First-principles data

We ran SCAN0 on tetragonal Mg<sub>2</sub>GeSiP<sub>4</sub> (I-4, tetragonal) and found that its volume is 21.0 Å^3/atom.
We ran SCAN on orthorhombic Y<sub>4</sub>PSb<sub>3</sub> (Cmmm, orthorhombic) and found that its electronic density of states near the Fermi level (within about 0.2 eV) is 0.113 states/eV per atom.
We ran DFT-HSE06 on rhombohedral CdMg<sub>3</sub>O<sub>4</sub> (cadmium magnesium oxide) (R-3m, rhombohedral) and found that its heat of formation is -2.31 eV per atom.
When tetragonal NbRuCo<sub>2</sub> intermetallic (P4/mmm, tetragonal) (at the lattice parameters of VRuCo<sub>2</sub>) is calculated with PET-OMat-S (machine-learned potential) (remark: without LO-TO splitting), the ω<sub>max</sub>(Γ) is 304 cm-1.